Calculated properties

formula	system	theory	remark	unpaired electron count at charge +2	unpaired electron count at charge 0	unpaired electron count at charge -1	unpaired electron count at charge -3
kesterite SnZnAg2Te4	tin-site vacancy	r2SCAN+rVV10 with HSE06 band edges	further charges may be stable	0.00	0.00	1	1